Q: What does HSE06 give for MgY2F8 [C2/m] (-1.5% uniaxial strain along [010])?
A: The theoretical minimum vertical band gap is 9.606 eV.

Task: estimate the vdW-DF result for Ruddlesden-Popper Ba2ZrO4 [I4/mmm] (+2% uniaxial strain along [100]).
Answer: theoretical minimum vertical band gap 3.183 eV

Task: estimate the r2SCAN result for InGa6As5Sb2 [Imm2] (-2% biaxial strain in the (001) plane).
Answer: theoretical minimum vertical band gap 0.173 eV

Task: estimate the B3PW91 result for Hf2GeSiO8 [C2/m].
Answer: theoretical minimum vertical band gap 3.570 eV